Calculations on BaPt4Si12 (#204) with r2SCAN yield an EFG tensor eigenvalue Vzz for Ba of 0.00 ×10²¹ V/m², an EFG tensor eigenvalue Vzz for Si of -2.23 ×10²¹ V/m² and a η of the EFG at Si of 0.98.